Task: estimate the r²SCAN+D4 result for RbAgF2 (R-3m).
Answer: calculated band gap 3.01 eV

Q: What does HSE06+D3(BJ) give for AsPTe3 (Cm)?
A: The calculated band gap is 0.43 eV.

Q: What does DFT-HSE06 give for HgPb3Se3Te (R3m)?
A: The calculated band gap is 1.12 eV.

Q: What does revTPSS give for SrPdCuGe2 (I-4m2)?
A: The calculated band gap is 0.00 eV.

Task: estimate the r²SCAN+rVV10 result for ScInAl2N4 (R-3m) ((0001) plane strained biaxially by -3.6%, remaining dimensions unchanged).
Answer: calculated band gap 1.63 eV

Q: What does HISS give for RbKH2I4 (I222)?
A: The calculated band gap is 5.08 eV.

Task: estimate the DFT-HSE06 result for Si3GeO8 (Pmmm).
Answer: calculated band gap 6.22 eV

Q: What does DFT-HSE06 give for Ba2SrTe3 (P-3m1)?
A: The calculated band gap is 2.33 eV.

Task: estimate the DD-r²SCANH result for Cd3HgS2Se2 (R3m) (+3.38% [0001]/[11-20] shear strain).
Answer: calculated band gap 1.19 eV

Task: estimate the HSE06+D3(BJ) result for Hf2SnSe6 (P-3m1).
Answer: calculated band gap 0.87 eV

Q: What does DFT-r2SCAN give for In2Ga2S5Se (C2) (-3% strain applied along the [100] axis)?
A: The calculated band gap is 0.60 eV.

Q: What does HSEsol give for W2GaP (P4mm) (constrained to the W2SiP lattice)?
A: The calculated band gap is 0.00 eV.